Calculated properties

According to DD-RSH-CAM with spin-orbit coupling, KCdGeAs2 (space group P-1) has a calculated excess of the least direct gap over the band gap by DD-RSH-CAM of 0.13 eV.

At the DD-RSH-CAM with spin-orbit coupling level, In2SrP2 (space group P6_3/mmc) shows a calculated excess of the least direct gap over the band gap by DD-RSH-CAM of 0.00 eV.